Calculated properties

MnGa4O8 [C2/m] was studied in r2SCAN, where its bulk modulus equals 169 GPa.

Within r2SCAN, Ir7Al [Fm-3m] is found to have a bulk modulus of 344 GPa.

orthorhombic Re2FeSi [Imm2] was studied in r2SCAN, where its bulk modulus equals 288 GPa.

Within r2SCAN, orthorhombic Pd5Ga2Si [Pbam] is found to have a bulk modulus of 154 GPa.

Within r2SCAN+rVV10, trigonal InSb2Se3 [P-3m1] is found to have a bulk modulus of 32 GPa.

Within r2SCAN+rVV10, ScIn3S6 [I41/amd] is found to have a bulk modulus of 60 GPa.

Al2BiP [I-42d] was studied in r2SCAN+rVV10, where its bulk modulus equals 66 GPa.

Within r2SCAN, tetragonal Pd5BiSe [P4/mmm] is found to have a bulk modulus of 133 GPa.

Within r2SCAN+rVV10, monoclinic Ba6Pt3Bi [P2_1/m] is found to have a bulk modulus of 30 GPa.

Within r2SCAN+U, orthorhombic FeGaO3 [Pna2_1] is found to have a bulk modulus of 193 GPa. In experiments on FeGaO3 (Pna21), the bulk modulus is 226 GPa (Pc2_1n).

Within r2SCAN, orthorhombic Hf3AuN [Cmcm] is found to have a bulk modulus of 184 GPa.

monoclinic In2SeS2 [Cc] was studied in r2SCAN, where its bulk modulus equals 26 GPa.